{"compound": "AuBa8Sb5", "space_group": "I-4", "method": "hybrid DFT (HSE06)", "calculated bandgap energy [eV]": 1.17}